Computed values

## CaBePH (P3m1)
TASK results
hole mass (harmonic mean over directions): 0.491 m_e

## Zr2Ag2Ga3Sn (No. 69)
rMS-RPBEl results
remark: doubtful: it includes the strain energy of another functional's geometry
energy of formation: -0.4 eV/atom

## germanium diselenide (No. 122), +1.6% (001) biaxial strain
rVV10 results
remark: doubtful: it relaxed to a cell whose proportions differ from the given one's by over 8%
volume: 28 Å³/atom

## Rb2ZnSnTe4 (No. 121)
HSE results
volume: 36 Å³/atom

## InMnGaBr6 (P312)
LDA results
longitudinal speed of sound in a polycrystal: 2.792 km/s
transverse speed of sound in a polycrystal: 1.386 km/s
elastic Debye temperature: 151.3 K

## Li10SiP2S12 (No. 105)
GGA-PBEsol results
calculated smallest direct gap: 2.403 eV

## VCr2InB4 (No. 47)
HSE results
volume: 9 Å³/atom

## Cr4Zn2CS (No. 164)
GGA-PBEsol results
remark: not the ground state; without LO-TO splitting
top optical phonon: 743 cm-1